Computed values

Compound & Symmetry & Case & Method & Remark & Result \\
\hline
AlH(iPr-amd) adsorbed on Al-terminated θ-CuAl2(001) & - & iPr-amd: N,N'-diisopropylacetamidinate & rev-vdW-DF2 & - & minimum Al-Al bond length between adsorbate and surface 2.55 Å; d(C_ads–Al_surf), shortest 2.09 Å; d(N_ads–Al_surf), shortest 2.00 Å; Al–C bond length in the adsorbate 2.50 Å; length of the longest C-C bond within the adsorbed species 1.53 Å; Al–N bond length in the adsorbate 1.97 Å \\
clean W(110) surface & - & reaction MoO2(acac)2 → C10H13MoO6* + H* (by C-H scission; MoO2(acac)2 = bis(acetylacetonato)dioxomolybdenum) at a full inhibitor layer of aniline (bound by aniline → C6H6N* + ½ H2; 2.0 per nm²), in-plane cell area 1.48 nm², pressure of the gas 10 Pa & transition-state theory on rev-vdW-DF2//r2SCAN+rVV10 & not checked against measurements; with estimated vibrations & kB T² d ln k/dT for the reaction from the adsorbed state at 250 °C 1.87 eV; lg(k/s⁻¹) for the reaction starting from the adsorbed state, 250 °C -4.9; log10 kr (reverse reaction, kr in s⁻¹) at 250 °C 1.4; log10 of the reaction probability at 250 °C 0.0 \\
Ce-doped polar orthorhombic (Pca2_1) ZrO₂ with Ce on 6.25% of cation sites, the dopants filling adjacent cation planes normal to the polar phase's c axis in turn & - & zero external stress, Zr₃₀Ce₂O₆₄ periodic cell, one domain, index 1 for the long axis and 3 for the polar axis, pointing along P relative to fluorite & r²SCAN & not checked against measurements & piezoelectric coefficient d33 -2.2 pm/V; piezoelectric coefficient d31 -3.8 pm/V; piezoelectric coefficient d32 -3.1 pm/V; piezoelectric coefficient d15 -3.4 pm/V; piezoelectric coefficient d24 8.8 pm/V; d33,f piezo coefficient of a clamped thin film (c-axis direction) -4.33 pm/V \\
Co(CH₂CHCH)(CO)₃* on Co/Si-terminated CoSi(100) & - & - & RPBE//rev-vdW-DF2 & the same calculation in rev-vdW-DF2 missed its lab check & formation energy relative to Co(s), CH₄(g), H₂O(g) and H₂(g) 9.38 eV \\
gaseous W(NtBu)2(NMe2)2 & - & name: bis(tert-butylimido)bis(dimethylamido)tungsten (BTBMW) & B2GP-PLYP-D3(BJ)//ωB97X-D3(BJ) & not checked against measurements & adiabatic IE 7.11 eV; EA_ad -0.22 eV; E(neutral) − E(anion) at the anion's equilibrium geometry 0.79 eV \\
trigonally bonded (sp²) a-BN & - & one N2 molecule, at one cell's bottleneck, in a ring of 5 B and 5 N atoms, centred 1.93 Å from the nearest atom of the undisturbed glass, closest contact N to B 1.95 Å & r2SCAN+rVV10 & the glass is a bond-switching model; for the intact gas, which may also react with the glass & hopping distance for the barrier crossing 7.0 Å; maximum net displacement of a glass atom in the jump over the barrier 0.1 Å; Em of that single hop from its higher-energy site (coarser settings) 5.54 eV; migration energy Em for that individual jump from its deeper side, computed with coarser settings 5.76 eV \\
wurtzite Al0.75Sc0.25N with Hf on 6.25% of the cation sites and compensating vacancies on 2.08% of the cation sites & - & stress-free, one quasi-random Al32Sc12Hf3N48 cell & r²SCAN & the same calculation in r2SCAN+rVV10 missed its lab check & ordinary component of the high-frequency dielectric tensor, E ⊥ c 4.96; ε∞ parallel to c 5.26 \\
Al substituting for Cu at the coincidence interface of Al-terminated θ-CuAl2(001) with O-terminated α-quartz SiO2(0001) & - & antisite areal density 1/1.08 nm⁻², 3:5 coincidence-site supercell, twisted by 15°, with 3.5% and -0.4% strain on SiO₂ & RPBE & the same calculation in r2SCAN missed its lab check; an idealized interface, with no sites tried inside the SiO2; the partner has distorted; the conductor would break within itself first; the fracture surfaces are metastable; the bare oxygen-rich face may have a lower form & Rice–Wang ΔW per antisite atom segregated to the CuAl₂ fracture surface (negative if embrittling) 0.13 eV \\
a-Si₃N₄ with 4.3 NH₂/nm² and 4.3 NH/nm² & - & tricarbonyl(trimethylenemethane)ruthenium adsorbed on a full inhibitor layer of HCOOH (bound by HCOOH + NH2* → CHO2* + NH3; 4.3 per nm²), 1.16 nm² surface unit cell & r2SCAN+rVV10 & one patch of a glass that a learned potential made; the slab has a lower form & nearest-neighbor distance from the molecule's C to surface H 2.47 Å; vertical distance of the precursor's Ru above the undisturbed layer's highest heavy atom 1.7 Å; net Bader charge on the adsorbed molecule 0.01 e \\
Si & Fd-3m & under a constant hydrostatic pressure of 4 GPa, in tension along [100], other stresses relaxed, stress and strain counted from the hydrostatic state & r²SCAN & on a k-mesh that may miss the band edges & computed energy gap Eg at tensile strain ε = 0% 0.72 eV; computed energy gap Eg at tensile strain ε = 1% 0.66 eV; computed energy gap Eg at tensile strain ε = 2.5% 0.56 eV; computed energy gap Eg at tensile strain ε = 5% 0.41 eV; computed energy gap Eg at tensile strain ε = 7.5% 0.26 eV; computed energy gap Eg at tensile strain ε = 10% 0.11 eV \\
Ir & Fm-3m & Fe on Ir's site at the intrinsic stacking fault on (111) & r²SCAN & not checked against measurements & E_seg at the site nearest the fault plane, negative for binding -0.291 eV \\
MoN(PF3)2 adsorbed on Mo/N-terminated β-Mo2N(001) & - & - & rev-vdW-DF2 & - & Mo–N bond length in the adsorbate 1.91 Å \\
isolated neutral Mg–V atom pair & - & energies in the center-of-mass system, collision at zero impact parameter, lowest state found & scalar-relativistic ωB97M-V & not checked against measurements & minimum interatomic separation R_min in a collision at 1 eV 2.122 Å; minimum interatomic separation R_min in a collision at 3 eV 1.850 Å; minimum interatomic separation R_min in a collision at 10 eV 1.482 Å; minimum interatomic separation R_min in a collision at 30 eV 1.184 Å; minimum interatomic separation R_min in a collision at 100 eV 0.900 Å; minimum interatomic separation R_min in a collision at 300 eV 0.630 Å \\
Ge(110) surface with H termination & - & reaction SiH4(g) + H* → SiH3* + H2(g) (exchange with a surface group; the molecule's Si atom gives one of its own H atoms to the leaving group, and takes the surface's) at a surface Ge atom, surface cell area 1.36 nm² & ωB97M-V//r2SCAN+rVV10 & not checked against measurements & adsorption energy prior to reaction, negative for binding -0.17 eV; reaction energy with both reactants and products at infinite separation -0.18 eV; pre-desorption reaction energy, from separated reactants to adsorbed products -0.23 eV; desorption energy of the volatile product 0.05 eV \\
wurtzite GaN with Ca on 8.33% of the cation sites and Ti on 8.33% of the cation sites & - & (0001) film at +2% biaxial strain, one quasi-random Ga40Ca4Ti4N48 cell & GGA-PBEsol & not checked against measurements & vL along c at constant D 7.11 km s⁻¹ \\
amorphous phase of In-Ga-Zn-O with 10:1:1 cation stoichiometry & - & O atom (neighbours Ga at 1.88 Å (which has 4 O), In at 2.09 Å (5 O), In at 2.18 Å (5 O), In at 2.58 Å (6 O); 2.48 Å from the defect) at an O vacancy (charge +2; the missing O was bonded to 3 In; nearest metals In at 2.3 Å, In at 2.3 Å, In at 2.5 Å, In at 3.1 Å and In at 3.2 Å) & r2SCAN with half a core hole & such values missed their lab check; a learned potential made the glass & ΔE_onset (O K-edge XAS, relative to the same atom without the defect) -0.26 eV; O K-edge XAS centroid shift vs. the same atom in the defect-free structure 0.00 eV \\
titanium disilicide & Fddd & C54 structure, axes b < a < c, in biaxial tension in (100), equal strains in the plane, free along its normal & r²SCAN & - & M_biaxial (small-strain limit) 467 GPa \\
reduced-density amorphous InGaZnO₄ (ρ = 5.24 g cm⁻³) & - & O atom (bonded to 1 In, 1 Ga and 1 Zn at 1.82 to 2.12 Å), pristine, quenched model 1 & r²SCAN & such values missed their lab check; a learned potential made the glass & ¹⁷O quadrupole coupling constant (C_Q) 5.92 MHz; η (EFG) 0.57 \\
O-deficient site (V_O) with 2 H added, close to the a-HfO₂/a-InGa₃Zn₂O₈ interface & - & at a depth of 0.1 Å in amorphous HfO₂ from interface 2 & r²SCAN & one site in one model; the defect moves or rebonds away from this site; a lower structure may be missing; the passivant doesn't stay bonded at the defect; includes a wider rearrangement of the stack; not checked against measurements & binding energy of 2 H relative to free atoms (positive = bound), with the Fermi level at the valence band maximum of amorphous InGa₃Zn₂O₈ 8.25 eV; binding energy of 2 H relative to free atoms (positive = bound), with the Fermi level at midgap of amorphous InGa₃Zn₂O₈ 6.54 eV; Eb relative to 2 free H atoms (positive if bound), EF at the CBM of a-InGa₃Zn₂O₈ 4.84 eV \\
α-cristobalite SiO2(101) with 4.9 F per nm² & - & Al atom (bonded to 2 C and Cl, and to F of the surface) of intact adsorbed AlMe2Cl, coverage 0.61 per nm² & PBEsol ΔSCF on r2SCAN+rVV10 geometries & not checked against measurements & Al 2p3/2 BE shift from the vapor-phase Me2AlCl value for Al with bonds to 2 C and Cl -0.83 eV \\
aluminum nitride & P6₃mc & IDB* inversion domain boundary on (112̄0) & r²SCAN & - & excess volume per unit fault area, ΔV/A 0.035 Å \\
isolated neutral Cd–Sb atom pair & - & lowest electronic state found, relative to the separated-atom limit & scalar-relativistic MP2 & not checked against measurements & interaction potential at an internuclear distance of 0.9 Å 441.9 eV; interaction potential at an internuclear distance of 1 Å 284.6 eV; interaction potential at an internuclear distance of 1.1 Å 182.6 eV; interaction potential at an internuclear distance of 1.2 Å 117.2 eV; interaction potential at an internuclear distance of 1.3 Å 75.46 eV; interaction potential at an internuclear distance of 1.4 Å 48.92 eV \\
amorphous indium gallium zinc oxide (In:Ga:Zn = 5:1:3 in atomic ratio) with interstitial fluorine & - & fluoride site at q = -1, bond lengths F–Ga 1.99 Å and F–In 2.21 Å, EF at the CBM, referenced to ½F₂ & HSE06 (relaxed in HSE06) & a learned potential made the glass; not checked against measurements; one site in one model & charged-state formation energy (q = -1) -2.82 eV \\
COOH* on N/Ti-terminated TiN(100) & - & - & rev-vdW-DF2 & this method missed its lab check & formation energy relative to H₂O(g), CH₄(g) and H₂(g) 1.35 eV \\